Calculated properties

- Cu6InGe in Pmm2, (001) surface: r2SCAN+rVV10 surface energy γ 1.29 J/m2
- trigonal Cu2Al3 in P-3m1, (01-11) surface plane: r2SCAN meta-GGA surface energy γ 1.17 J/m2
- BaPbF4 in P4/mmm, (100) surface: r2SCAN meta-GGA surface energy γ 0.35 J/m2
- tetragonal NaNi4Cd8 in I4/mmm, (101) surface plane, no spin: r2SCAN meta-GGA surface energy γ 0.95 J/m2
- rhombohedral La2Ni16Ga in R3m, (0001) surface plane: r2SCAN meta-GGA surface energy γ 1.87 J/m2
- CaGa2Sb2O7 in R32, (11-20) surface: r2SCAN meta-GGA surface energy γ 0.64 J/m2
- MgZn4Se5 in I-4, (120) surface: r2SCAN meta-GGA surface energy γ 0.44 J/m2
- monoclinic TiW4 in C2/m, (310) surface plane: r2SCAN meta-GGA surface energy γ 3.45 J/m2
- orthorhombic TbMnSi2 in Cmcm, (010) surface plane: r2SCAN meta-GGA surface energy γ 1.38 J/m2
- trigonal Ca6N3ClF2 in P-3m1, (01-14) surface plane: r2SCAN meta-GGA surface energy γ 0.65 J/m2
- tetragonal HfZrN2 in P4/mmm, (110) surface plane: r2SCAN meta-GGA surface energy γ 1.63 J/m2
- trigonal TbAl2Ge2 in P-3m1, (10-12) surface plane: r2SCAN meta-GGA surface energy γ 0.74 J/m2
- Li2Cu3 in P-1, (010) surface: r2SCAN meta-GGA surface energy γ 0.98 J/m2
- Heusler Fe2MnGe, (331) surface plane: r2SCAN meta-GGA (remark: perhaps lowered by a distortion) surface energy γ 1.70 J/m2
- tetragonal Fe3Ni12Zn in P4/mmm, (113) surface plane: r2SCAN meta-GGA surface energy γ 2.33 J/m2
- tetragonal Ti8N5 in P-4m2, (201) surface plane: r2SCAN meta-GGA surface energy γ 2.22 J/m2
- tetragonal LiCu3 in I4/mmm, (001) surface plane: r2SCAN meta-GGA surface energy γ 1.36 J/m2
- Zn2PN3 in Cmc21, (010) surface: r2SCAN+rVV10 surface energy γ 1.83 J/m2
- monoclinic MnNi3Ge2 in P21/m, (100) surface plane: r2SCAN meta-GGA surface energy γ 1.19 J/m2
- monoclinic NiTeO4 in P21/c, (10-1) surface plane: r2SCAN+U surface energy γ 1.14 J/m2
- chalcopyrite BeGeAs2, (213) surface plane: r2SCAN+rVV10 (remark: may be polar) surface energy γ 1.21 J/m2
- hexagonal Ti5CuBi3 in P63/mcm, (0001) surface plane: r2SCAN+rVV10 surface energy γ 1.41 J/m2
- orthorhombic Ti3GeO8 in C222, (101) surface plane: r2SCAN meta-GGA surface energy γ 0.79 J/m2
- monoclinic Cu2CdIn2Se5 in Cm, (010) surface plane: r2SCAN meta-GGA surface energy γ 0.45 J/m2
- tetragonal HfCuGe2 in P4/nmm, (111) surface plane: r2SCAN meta-GGA surface energy γ 1.57 J/m2
- L21 ScCu2Al, (331) surface plane: r2SCAN meta-GGA surface energy γ 1.66 J/m2
- Ta4Mo3Fe in Pmmm, (112) surface: r2SCAN meta-GGA surface energy γ 2.85 J/m2
- D03 Fe3Ga, (211) surface plane: r2SCAN meta-GGA surface energy γ 2.03 J/m2
- hexagonal LaGaBi2 in P6/mmm, (11-21) surface plane: r2SCAN+rVV10 surface energy γ 0.88 J/m2
- tetragonal SrAu2Al2 in I4/mmm, (105) surface plane: r2SCAN meta-GGA surface energy γ 1.01 J/m2
- stannite-type Cu2HgSiTe4, (001) surface plane: r2SCAN+rVV10 surface energy γ 0.45 J/m2
- D03 triiron silicide, (111) surface plane: r2SCAN meta-GGA surface energy γ 2.38 J/m2